Computed values

solute Cl at a Σ = 3 (110) twist boundary in BCC Mo, solute coverage of one atom per 0.84 nm² by r2SCAN (remark: not checked against measurements) → energy change on moving the solute from a substitutional site in bulk Mo to its most stable site on either fracture surface -6.29 eV